Simulation summary

We ran rev-vdW-DF2//r²SCAN+rVV10 on the reaction [C2H5S]* + Hf(NMe2)4 → NMe2* + [C2H5S]Hf(NMe2)3 (Hf(NMe2)4 = tetrakis(dimethylamido)hafnium) at a full inhibitor layer of diethyl disulfide (bound by Et2S2 → 2 C2H5S*; 2.7 per nm²), less one molecule per cell, on clean W(110) surface (lateral cell area: 1.48 nm²) (remark: not checked against measurements) and found that its reaction energy before product desorption, relative to the separated reactants is -0.12 eV and its reaction energy including product desorption, relative to the separated reactants is 1.03 eV. We ran transition-state theory on rev-vdW-DF2//r²SCAN+rVV10 on tetrakis(dimethylamido)hafnium adsorbed on a full inhibitor layer of aniline (bound by aniline → C6H6N* + H*; 1.7 per nm²) on unpassivated a-HfO$_2$ slab without adsorbates (lateral cell area: 1.19 nm²) (remark: not checked against measurements; one patch of a glass that a learned potential made; with estimated vibrations) and found that its Arrhenius activation energy for molecular desorption (250 °C) is 1.31 eV, its log10 of the rate constant for non-dissociative desorption in s⁻¹ at 150 °C is 7.3, its log10 of the rate constant for non-dissociative desorption in s⁻¹ at 250 °C is 10.3 and its log10 of the rate constant for non-dissociative desorption in s⁻¹ at 350 °C is 12.3. When the reaction O-H* + TiI4 → O-TiI3* + HI at a full inhibitor layer of (dimethylamino)trimethylsilane (bound by SiMe3(NMe2) + H* → SiC3H9* + C2H7N; 0.7 per nm²) on methylated amorphous SiO2 (a model of SiOCH), with 2.8 Si-CH3 and 1.4 OH per nm² (1.45 nm² cell, gas at 10 Pa) is calculated with transition-state theory on optB88-vdW//r²SCAN+rVV10 (remark: not checked against measurements; one patch of a glass that a learned potential made; the slab may have a lower form; with estimated vibrations), the Arrhenius activation energy for reaction from the adsorbed state (400 °C) is 0.93 eV, the log10 of the surface reaction rate constant relative to the adsorbed state, k in s⁻¹, T = 400 °C is 6.3, the log10 of the reverse rate constant in s⁻¹ at 400 °C is 8.7, the Arrhenius activation energy for desorption of the gaseous product at 400 °C is 0.37 eV, the log10 of the rate coefficient for desorption of the gaseous product in s⁻¹ at 400 °C is 11.3 and the base-10 logarithm of the reactive sticking coefficient, 400 °C is -6.0. We ran transition-state theory on rev-vdW-DF2//r²SCAN+rVV10 on HfCl4 adsorbed on a full inhibitor layer of octylphosphonic acid (bound by OctPO3H2 → PC8H18O3* + ½ H2; 5.7 per nm²) on clean Ru(0001) surface (1.57 nm² slab cell, gas phase at 10 Pa) (remark: not checked against measurements; with estimated vibrations) and found that its log10(equilibrium coverage) of the molecularly adsorbed species at 250 °C, as a fraction of sites and with reactions neglected is -10.4. We ran transition-state theory on r²SCAN+rVV10 on the reaction [C5H9O2]* + Mo(CO)6 → [C5H9O2]Mo(CO)5* + CO at a full inhibitor layer of pivalic acid (bound by tBuCOOH → C5H9O2* + ½ H2; 3.9 per nm²) on pristine TiN(100) (1.78 nm² slab cell, gas phase at 10 Pa) (remark: not checked against measurements; from a constrained structure, not a true saddle; its electronic state is in doubt; the reference layer relaxed to a lower form; with estimated vibrations) and found that its Arrhenius activation energy for reaction from the adsorbed state (250 °C) is 5.37 eV, its log₁₀ of the Arrhenius prefactor for the surface reaction starting from the adsorbed state, in s⁻¹, at 250 °C is 10.6 and its log10 of the surface reaction rate constant relative to the adsorbed state, k in s⁻¹, T = 250 °C is -41.1. When the reaction TiBr4 → TiBr3* + Br* at a full inhibitor layer of butanethiol (bound by BuSH → C4H9S* + ½ H2; 6.1 per nm²) on clean Cu(111) surface (1.48 nm² slab cell, gas phase at 10 Pa) is calculated with transition-state theory on r²SCAN+rVV10 (remark: not checked against measurements; a product has no bond to the surface, and might desorb; an inhibitor lifts off the surface, over an unknown barrier; from a constrained structure, not a true saddle; includes a rearrangement of the surface; the inhibitors move aside, over an unknown barrier; the top may be a constrained point on the way into the layer; with estimated vibrations), the common logarithm of the net per-site reaction rate in s⁻¹ at 250 °C, competition from other reactions ignored is -15.3, the common logarithm of the net per-site reaction rate in s⁻¹ at 400 °C, competition from other reactions ignored is -12.1 and the common logarithm of the net per-site reaction rate in s⁻¹ at 550 °C, competition from other reactions ignored is -10.2.